Simulation summary

1. dissociative electron attachment to gas-phase Hf(SiH₃)₄ producing Hf(SiH₃)₃⁻ and SiH₃: PBE0-D3(BJ)//ωB97X-D3(BJ) (remark: not checked against measurements; a ground state's spin is unsure) thermochemical threshold energy at 0 K 0.86 eV
2. pseudomorphic Cu on Rh(100): rev-vdW-DF2 (remark: the same calculation in r2SCAN+rVV10 missed its lab check on wetting) energy per atom to add monolayer 1 from the unstrained bulk metal (negative if it wets) -0.35 eV, energy per atom to add monolayer 2 from the unstrained bulk metal 0.00 eV, energy per atom to add monolayer 3 from the unstrained bulk metal 0.00 eV, change in surface energy from the first monolayer, against the bulk metal -0.78 J/m², binding energy per atom of the first monolayer against free atoms (positive if bound) 3.95 eV, energy per atom to bury the first monolayer under the substrate's top layer 0.66 eV
3. monoclinic ZrO2 [P21/c], vacancy of O, charge -1, spin 1/2, on the O site with 4 Zr at a mean 2.21 Å, about C1 symmetry, nucleus: Zr with 6 O at 2.03 to 2.32 Å, 3.31 Å from the atom with the most spin: PBEsol on HSE06 geometries net spin on the atom (in its Voronoi cell) 0.093 electrons
4. amorphous AlF3, reaction AlBr* + F* + SiBr4(g) → AlBr2* + SiFBr3(g) at a top Al atom (originally bonded to 5 F), 1.39 nm² cell: rev-vdW-DF2//r2SCAN+rVV10 (remark: not checked against measurements; one site of one small amorphous model) reaction energy of the ligand's uptake 0.00 eV
5. clean Si(111)-2×2 with adatoms, band of the twist of SiH2 bonded to C and Si (mixed with the rock of CH3 bonded to Si; one mode per cell) at the reacting site after the step SiH3CH3(g) → SiH2CH3* + H* (at an adatom and the nearest rest atom (bare Si and bare Si)), 1.5 nm² cell: rev-vdW-DF2 (remark: the product may have lower forms) harmonic wavenumber 593 cm-1
6. gas-phase dissociative electron attachment e⁻ + Si(NMe2)(OEt) → Si(NMe2) + OEt⁻: r2SCAN-D4//ωB97X-D3(BJ) (remark: not checked against measurements) thermochemical threshold energy at 0 K 2.79 eV
7. V_O filled by two H in amorphous In-Ga-Zn-O, In:Ga:Zn = 1:3:2: HSE06 (remark: a learned potential made the glass; not checked against measurements) standard deviation over sites of the reaction energy per H of filling the vacancy from H2 gas (charge 0 when empty and 0 when filled, Fermi level at the conduction band minimum) 0.08 eV, standard deviation over sites of the reaction energy per H of filling the vacancy from H2 gas (charge +2 when empty and 0 when filled, Fermi level at the conduction band minimum) 0.31 eV
8. the reaction AlH2Cl* → AlH2* + Cl* on Al-terminated Al3Ta(110): rev-vdW-DF2 (remark: this method puts whole depositions too far uphill) reaction energy (each species adsorbed separately) 0.54 eV
9. (101̄4) MnCl₂ surface, reaction Mn* + NH3(g) → Mn(NH3)* at a top Mn atom (originally bonded to 5 Cl), 1.58 nm^2 surface supercell: r2SCAN+rVV10 (remark: not checked against measurements) reaction energy of the ligand's uptake -1.08 eV
10. amorphous In-Ga-Zn oxide (In:Ga:Zn = 1:2:1), O atom (bonded to 3 In and 1 Ga; 2.61 Å from the defect) at an O vacancy (charge 0; the missing O was bonded to 3 In; nearest metals In at 1.8 Å, In at 2.0 Å, In at 2.6 Å, Ga at 3.4 Å and Ga at 4.0 Å): LAK on r2SCAN geometries (remark: such values missed their lab check; a learned potential made the glass; includes a lasting rearrangement of the glass) quadrupole coupling C_Q of ¹⁷O -2.94 MHz
11. adsorbate-free Ru(0001), surface Ru atom (bonded to H and 9 Ru; level with the adsorbate-free surface's top heavy atom; one of 3 alike) beside reacted HCl (split into Cl (on Ru) and H (on Ru)), coverage 0.99 × 10¹⁴ cm⁻²: RPBE ΔSCF on r2SCAN+rVV10 geometries (remark: other products may be lower) core-level Ru 3d5/2 binding energy (from the Fermi level, calibrated to one measured line) 279.69 eV, core-level Ru 3d5/2 binding-energy shift (relative to the substrate's own line) -0.31 eV
12. Ga₂O₃ in the amorphous phase, O atom (bonded to 3 Ga; 2.79 Å from the defect) at interstitial H (charge -1; as a hydroxyl; nearest metals Ga at 2.5 Å, Ga at 2.5 Å, Ga at 2.6 Å, Ga at 2.7 Å and Ga at 2.7 Å): r2SCAN (remark: such values missed their lab check; a learned potential made the glass; metals trap two of the electrons, and in HSE06 such forms are almost never as stable as charge +1; includes a lasting rearrangement of the glass) quadrupole coupling C_Q of ¹⁷O 5.30 MHz, field-gradient asymmetry η 0.24
13. monoclinic hafnia, As-for-O substitution (As_{O}), 3-coordinate O site, mean O–Hf bond length 2.08 Å, spin-only moments 1 μB (charge 0) and 0 μB (charge -1): DD-r2SCAN + one-dimensional multiphonon theory with HSE06 coupling (remark: one charge is never the lowest (negative U); such values missed their lab check badly, and real capture can be far faster) direct multiphonon capture cross-section at 300 K (electron capture at charge 0) 6.1e-22 cm²
14. hexagonal boron nitride, Co-for-B substitution (Co_{B}): r2SCAN+rVV10 with HSE06 band edges (remark: this method missed its lab check) highest stable charge 1 e, lowest stable charge -2 e
15. an isolated pair of neutral Ge and Re atoms, lowest electronic state found, classical scattering by the repulsive part of the potential, by centre-of-mass energy: scalar-relativistic r2SCAN (remark: not checked against measurements) momentum-transfer cross section (at 100 eV) 4.61 Å², momentum-transfer cross section (at 300 eV) 2.95 Å², momentum-transfer cross section (at 1000 eV) 1.67 Å², momentum-transfer cross section (at 3000 eV) 0.945 Å²
16. Na–Hf pair (neutral atoms, isolated), lowest-lying state found, measured from the free-atom dissociation limit: scalar-relativistic r2SCAN (remark: not checked against measurements) interaction energy (0.25 Å apart) 7565.0 eV, interaction energy (0.3 Å apart) 4844.7 eV, interaction energy (0.35 Å apart) 3206.8 eV, interaction energy (0.4 Å apart) 2212.0 eV, interaction energy (0.45 Å apart) 1576.7 eV, interaction energy (0.5 Å apart) 1146.9 eV